| Compound | Space group | Case | Functional | Remark | Result |
|---|---|---|---|---|---|
| Fe2Mg | P63/mmc | neutral Fe monovacancy (site 2 of 2), in the magnesium-rich limit, using a cell of 36 atoms | r²SCAN | - | ΔE_f 1.57 eV |
| BC4N4Rb | I41/a | neutral Rb monovacancy, 40-site supercell, all Δμ = 0 relative to the elemental phases | vdW-DF-cx | doubtful: it includes the strain energy of another functional's geometry | ΔE_f 7.32 eV |
| HfN7NbZr5 | R3m | neutral Hf antisite on the Zr site (site 1 of 5), 42-site supercell, all Δμ = 0 relative to the elemental phases | PET-OMat-S (machine-learned potential) | - | ΔE_f -0.04 eV |
| HfZrSe3Te | C2/m | sheet, 2 layers | rVV10 | doubtful: the cells may differ in a second way, such as a distortion that only some of them made, so their differences needn't come from the stated change | theoretical bandgap 0.17 eV |